With SevenNet-l3i5 (machine-learned potential), we obtain for Pb2ZrGeO6 (Amm2) an E_f of -1.91 eV atom⁻¹.
With r2SCAN meta-GGA, we obtain for a 2D form of Hf2Te2P an E_f of -1.16 eV atom⁻¹.
When SiO2 (P41212) is measured, the formation enthalpy is -909.5 kJ/mol, or -3.142 eV/atom (α-cristobalite, 298 K). Calculations on low cristobalite (SiO2) with r2SCAN meta-GGA (remark: doubtful: it includes the strain energy of another functional's geometry) yield an E_f of -3.05 eV atom⁻¹.
Calculations on TaNbVSi6 (P2) with PET-OMat-S (machine-learned potential) yield an E_f of -0.48 eV atom⁻¹.
Calculations on CdSnO3 (R32) with DFT (PBE) (remark: doubtful: it includes the strain energy of another functional's geometry) yield an E_f of -1.33 eV atom⁻¹.
Calculations on Ti3TaSi8 (C222) with DFT (PBE) yield an E_f of -0.54 eV atom⁻¹.
Calculations on YScSb4 (Amm2) with PET-OMat-S (machine-learned potential) yield an E_f of -0.59 eV atom⁻¹.
With r2SCAN meta-GGA, we obtain for Mo2Ru3 (P-3m1) an E_f of 0.16 eV atom⁻¹.